PbCaSr (Pnma, orthorhombic) (at 600 K) was studied in r²SCAN, where its frequency below which heat is carried (50%) equals 33 cm-1 and its frequency below which heat is carried (90%) equals 64 cm-1.

Within r2SCAN+U, MnNaRb2F6 (I4/mmm, tetragonal) (at 300 K) is found to have a frequency below which heat is carried (50%) of 55 cm-1 and a frequency below which heat is carried (90%) of 234 cm-1.

Within r2SCAN+rVV10, α-SnTe (at 300 K) (remark: These force constants put the top of the spectrum at 143 cm⁻¹, where frozen waves give 133, so the fit is doubtful) is found to have a frequency below which heat is carried (50%) of 55 cm-1 and a frequency below which heat is carried (90%) of 98 cm-1.

Within r²SCAN, PdZnCuO4 (Imma, orthorhombic) (at 300 K) is found to have a frequency below which heat is carried (50%) of 61 cm-1 and a frequency below which heat is carried (90%) of 155 cm-1.

MoZrGaO6 (P42nm, tetragonal) (at 300 K) was studied in r2SCAN+U, where its frequency below which heat is carried (50%) equals 89 cm-1 and its frequency below which heat is carried (90%) equals 221 cm-1.

RuFeO4 (P21/c, monoclinic) (at 600 K) was studied in r2SCAN+U, where its frequency below which heat is carried (50%) equals 88 cm-1 and its frequency below which heat is carried (90%) equals 216 cm-1.

Within r²SCAN, MgP2 (Cmce, orthorhombic) (at 300 K) is found to have a frequency below which heat is carried (50%) of 68 cm-1 and a frequency below which heat is carried (90%) of 178 cm-1.

Within r²SCAN, RhSn2 (I4/mcm) (at 600 K) is found to have a frequency below which heat is carried (50%) of 55 cm-1 and a frequency below which heat is carried (90%) of 130 cm-1.

Within r²SCAN, Zn4TeSe2S (I-42m, tetragonal) (at 300 K) is found to have a frequency below which heat is carried (50%) of 40 cm-1 and a frequency below which heat is carried (90%) of 82 cm-1.

Sn2Zn2AsP3 (C2, monoclinic) (at 600 K) was studied in r²SCAN, where its frequency below which heat is carried (50%) equals 43 cm-1 and its frequency below which heat is carried (90%) equals 95 cm-1.

Within r²SCAN, GaCuTeS (I212121, orthorhombic) (at 300 K) is found to have a frequency below which heat is carried (50%) of 36 cm-1 and a frequency below which heat is carried (90%) of 58 cm-1.

TaB (Cmcm, orthorhombic) (at 300 K) was studied in r²SCAN, where its frequency below which heat is carried (50%) equals 153 cm-1 and its frequency below which heat is carried (90%) equals 196 cm-1.

BaZnOTe (P63mc) (at 300 K) was studied in r2SCAN+rVV10, where its frequency below which heat is carried (50%) equals 46 cm-1 and its frequency below which heat is carried (90%) equals 101 cm-1.

Within r²SCAN, AlB2-type MgB2 (at 300 K) is found to have a frequency below which heat is carried (50%) of 207 cm-1 and a frequency below which heat is carried (90%) of 581 cm-1.

Within r²SCAN, Zn2Si2As3P (C2) (at 600 K) is found to have a frequency below which heat is carried (50%) of 48 cm-1 and a frequency below which heat is carried (90%) of 96 cm-1.

BaGeAs2O8 (C2/m, monoclinic) (at 600 K) was studied in r²SCAN, where its frequency below which heat is carried (50%) equals 81 cm-1 and its frequency below which heat is carried (90%) equals 433 cm-1.

Heusler GaTaNi2 (at 300 K) was studied in r²SCAN, where its frequency below which heat is carried (50%) equals 57 cm-1 and its frequency below which heat is carried (90%) equals 158 cm-1.

BaMo2O12P2 (P21/c, monoclinic) (at 300 K) was studied in r²SCAN, where its frequency below which heat is carried (50%) equals 52 cm-1 and its frequency below which heat is carried (90%) equals 245 cm-1.

Within r2SCAN+U, OsFeO4 (I41md, tetragonal) (at 300 K) is found to have a frequency below which heat is carried (50%) of 74 cm-1 and a frequency below which heat is carried (90%) of 169 cm-1.

PtIn6Si2O9 (Fm-3m) (at 300 K) was studied in r²SCAN, where its frequency below which heat is carried (50%) equals 48 cm-1 and its frequency below which heat is carried (90%) equals 169 cm-1.

BaCuScS3 (Cmcm) (at 300 K) was studied in r²SCAN, where its frequency below which heat is carried (50%) equals 60 cm-1 and its frequency below which heat is carried (90%) equals 180 cm-1.

Zn2SiS4 (I-42m) (at 600 K) was studied in r²SCAN, where its frequency below which heat is carried (50%) equals 48 cm-1 and its frequency below which heat is carried (90%) equals 79 cm-1.

Within r²SCAN, Lu2GeO5 (C2/c, monoclinic) (at 300 K) is found to have a frequency below which heat is carried (50%) of 45 cm-1 and a frequency below which heat is carried (90%) of 166 cm-1.

Within r²SCAN, CsTe2O6 (R-3m, rhombohedral) (at 600 K) is found to have a frequency below which heat is carried (50%) of 75 cm-1 and a frequency below which heat is carried (90%) of 405 cm-1.

Within r²SCAN, AlNb4C3 MAX phase (at 300 K) is found to have a frequency below which heat is carried (50%) of 178 cm-1 and a frequency below which heat is carried (90%) of 230 cm-1.

InSbSe (Cm, monoclinic) (at 600 K) was studied in r2SCAN+rVV10, where its frequency below which heat is carried (50%) equals 30 cm-1 and its frequency below which heat is carried (90%) equals 69 cm-1.

HfSrO3 (Pnma, orthorhombic) (at 600 K) was studied in r²SCAN, where its frequency below which heat is carried (50%) equals 72 cm-1 and its frequency below which heat is carried (90%) equals 347 cm-1.

Gd3(BO3)2F3 (C2/c) (at 600 K) was studied in r²SCAN, where its frequency below which heat is carried (50%) equals 52 cm-1 and its frequency below which heat is carried (90%) equals 356 cm-1.

CrIn3O6 (R-3, rhombohedral) (at 600 K) was studied in r2SCAN+U, where its frequency below which heat is carried (50%) equals 56 cm-1 and its frequency below which heat is carried (90%) equals 121 cm-1.

Ti4C3N (Pm-3m) (at 300 K) was studied in r²SCAN, where its frequency below which heat is carried (50%) equals 155 cm-1 and its frequency below which heat is carried (90%) equals 349 cm-1.

NaErS2 (R-3m) (at 600 K) was studied in r²SCAN, where its frequency below which heat is carried (50%) equals 67 cm-1 and its frequency below which heat is carried (90%) equals 126 cm-1.

Within r²SCAN, In2MgS4 (Fd-3m, cubic) (at 300 K) is found to have a frequency below which heat is carried (50%) of 33 cm-1 and a frequency below which heat is carried (90%) of 93 cm-1.